Crystal  Space group  Case  Method  Remark  Result
CaRuNiGa2  I-4m2, #119  -  MACE-MPA-0 (machine-learned potential)  -  lowest optical phonon at the zone centre (negative if imaginary) 83.72 cm⁻¹
Ti2Ta2AlC3  P3m1, #156  oxygen incorporated on the carbon sublattice (O_C) (site 4 of 6), 4.17% O  DFT-r2SCAN  -  density of states within about 0.4 eV of the Fermi level 0.297 states/eV per atom
TaW4Mo4  -  slab cut parallel to the (100) plane, about 10 Å thick (on the ordered crystal's own axes), with Cr for the outermost Mo  DFT-PBEsol  -  mean distance to the nearest neighbour 2.640 Å; height between the outermost atoms 7.546 Å; distance from a replaced site to the nearest atom of the rest of the film 2.621 Å
InGeS3  -  2D sheet  DFT-PBEsol  -  calculated widest gap near the Fermi level 1.780 eV; calculated gap between filled and empty levels 1.780 eV
Mg3La3AuIn2  P31m, #157  neutral missing lanthanum atom (v_La), 27-atom cell  DFT-r2SCAN  -  mean outward shift of the defect site's first shell of neighbours -0.016 Å; largest shift of a host atom 0.158 Å
Mo6PtGa  Pm-3, #200  neutral molybdenum on the gallium site (Mo_Ga), 32-atom cell, from the pure elements  r2SCAN-L  doubtful: it includes the strain energy of another functional's geometry  defect formation energy 1.35 eV
La3NiIn5  P31m, #157  -  HISS  -  density of states within about 0.4 eV of the Fermi level 0.359 states/eV per atom
Cd4TeSe2S  Pm, #6  -  MS-B86bl  doubtful: it includes the strain energy of another functional's geometry  energy of mixing from Cd2SeS and Cd2TeSe in the P3m1 structure 3.899 meV/atom
ThNAt  P4/nmm, #129  2D sheet, 3 layers  HSE06+D3(BJ)  -  calculated band gap 3.59 eV
AuCu2In4  C2/m, #12  -  r2SCAN+SOC  -  volume 20.5 Å³/atom
InVO4  Cmcm, #63  aluminum incorporated on the vanadium sublattice (Al_V), 1 in 6  DFT-HSE06  -  calculated widest gap near the Fermi level 2.574 eV; calculated gap between filled and empty levels 2.574 eV; net spin moment of the cell 2 μB; largest spin moment on one atom 0.789 μB
BaZn2Si2(100) surface  I4/mmm, #139  4.4 Å film  DFT-r2SCAN  -  density of states within about 0.2 eV of the Fermi level 0.343 states/eV per atom